First-principles data

Task: estimate the r2SCAN+rVV10 with HSE06 band edges result for KTbS2(10-14) on a ZnGa2O4(100) substrate (remark: 4f levels left out; this method missed its lab check).
Answer: VBM of KTbS2 relative to ZnGa2O4 2.29 eV and CBM of KTbS2 relative to ZnGa2O4 1.01 eV

Task: estimate the HSE06 with spin–orbit coupling result for the HgMgS (43.75% Hg)–Al0.1875Ga0.8125P0.5625Sb0.4375 heterointerface grown on Hg0.4375Mg0.5625S(110) (remark: this method failed a lab check: barrier for electrons).
Answer: CBM of Al0.1875Ga0.8125P0.5625Sb0.4375 relative to Hg0.4375Mg0.5625S 0.885 eV

Q: What does r2SCAN+rVV10 give for TaP(001)/SrO(100) (remark: this method failed a lab check: work of separation)?
A: The work of interfacial separation is 0.54 J/m².

Task: estimate the r²SCAN result for Cr2Rh9Pd (space group #123).
Answer: mean spins by Hirshfeld partitioning (Cr) 2.62 μB

Q: What does HSE06 give for an yttrium vacancy (VY) in CaYAuSe3 (space group #11)?
A: The E(2-/3-) - E_VBM is 0.39 eV and the E_CBM - E(2-/3-) is 0.07 eV.

Q: What does r²SCAN give for Sc6RhAs2 (space group #189)?
A: The spin wave stiffness D is 624 meV Å² and the exchange stiffness constant is 5.2 pJ/m.

Q: What does r²SCAN give for Ir3GaAl2 (space group #123)?
A: The smallest principal value of unscreened ħω_p is 4.23 eV, the lowest bulk plasmon energy is 19.76 eV and the bandwidth of hyperbolic dispersion is 0.00 eV.

Task: estimate the r²SCAN result for Fe7Zn (space group I4/mmm).
Answer: universal anisotropy 3.0

Q: What does HSE06 with spin–orbit coupling give for PbSnTe2 (space group #160)?
A: The undoped electrical conductivity over relaxation time along the a axis at 900 K is 4.6 ×10¹⁸ per Ω m s and the c-axis electrical conductivity per relaxation time σ/τ of the undoped material at 600 K is 1.8 ×10¹⁸ per Ω m s.

Task: estimate the r²SCAN result for AgCu3V4O12 (space group Im-3).
Answer: mean spins by Hirshfeld partitioning (V) 0.64 μB

Q: What does r²SCAN give for Y(SeO4)F (space group #12) (temperature: 300 K)?
A: The single-grain lattice thermal conductivity κ_l (a axis, 100 nm grain) is 2.8 W/m·K, the intragrain lattice thermal conductivity along b for a grain size of 100 nm is 2.2 W/m·K and the intragrain lattice thermal conductivity along c for a grain size of 100 nm is 2.4 W/m·K.

Task: estimate the r²SCAN result for Y2Au3Zn6 (space group #189).
Answer: electric field gradient V_zz at Au 16.2 ×10²¹ V/m², η_Q(Au) 0.38, size of the Au NMR quadrupolar coupling C_Q 214 MHz and frequency of the uppermost Au NQR line 110 MHz

Q: What does r2SCAN+rVV10 with HSE06 band edges give for the PtTe/monolayer Bi2Se3 contact (remark: this method failed a lab check: a barrier's change between two contacts, against spectra)?
A: The electron barrier height is -0.571 eV.

Task: estimate the r²SCAN result for Mg2ScTa3N6 (space group C2/m).
Answer: visible light transmittance of a 10 nm film 63 %

Task: estimate the r2SCAN+rVV10 result for the 193Ir Mössbauer spectrum of RuIrTe6 (space group P-1).
Answer: Ir Mössbauer ΔE_Q 0.68 mm/s, electric field gradient V_zz at Ir 3.98 ×10²¹ V/m² and η_Q(Ir) 0.80

Task: estimate the DD-RSH-CAM result for Ge vacancy in Ca2Ge (space group Pnma) (remark: further charges may be stable).
Answer: E(2+/1+) - E_VBM 0.45 eV, E_CBM - E(2+/1+) 0.24 eV, E(1+/0) - E_VBM 0.66 eV and E_CBM - E(1+/0) 0.03 eV

Q: What does r²SCAN give for Ba2IrSi (space group #164)?
A: The electric field gradient V_zz at Ir is -28.0 ×10²¹ V/m² and the η_Q(Ir) is 0.00.

Task: estimate the r²SCAN result for CoNi3Al4 (space group #123).
Answer: T_N 163 K, magnetic transition temperature (MFA) 217 K, bandwidth of the spin-wave dispersion 263 meV, max. magnon speed 46 km s⁻¹ and lowest magnon velocity 33 km s⁻¹

Q: What does r2SCAN with HSE06 band edges give for Ba on K's site in KMgP3O9 (space group P-6c2) (in the growth that favours it most)?
A: The defect formation energy at mid-gap is 0.48 eV.

Q: What does r²SCAN give for Sm11Ni4In9 (space group #65)?
A: The hull distance is 0.0 meV per atom.

Q: What does r2SCAN with spin–orbit coupling give for holes in the valence band of GeAs4Te7 (space group #164) (remark: The undoped crystal's own electrons and holes change the coefficient by 10 μV/K or more up to 10¹⁸ per cm³ at 300 K, up to 10¹⁹ at 600 K and up to 10²⁰ at 900 K, and the second set's often at heavier doping and lower temperature too. Those values, of which some even have their sign reversed, hang on the gap, and on giving electrons and holes the same relaxation time. r2SCAN usually makes a gap too narrow)?
A: The 900 K Seebeck coefficient when doped to 1e+18 carriers per cubic centimeter is -2 uV/K and the 900 K Seebeck coefficient when doped to 1e+19 carriers per cubic centimeter is 24 uV/K.

Q: What does r²SCAN give for a nitrogen vacancy (VN) in glassy Al0.4286N0.1429O0.4286 (averaged over sites, E_F = E_VBM, relative to N2 molecules) (remark: the same calculation in HSE06 failed its lab check in oxides; a learned potential made the glass)?
A: The ΔE_f (charge state +3) is -2.66 eV.

Task: estimate the DD-RSH-CAM result for an arsenic dopant on a sulfur site (AsS) in TiS3 (titanium trisulphide) (space group #11) (site multiplicity 2, Wyckoff letter e, coordinates 0.03 0.25 0.82).
Answer: E(0/1-) - E_VBM 0.64 eV and E_CBM - E(0/1-) 0.53 eV

Q: What does r2SCAN+rVV10 give for quartz-structured SiO2(0001) covered by Cu3Au(111)?
A: The separation between the metal and substrate slabs is 3.11 Å.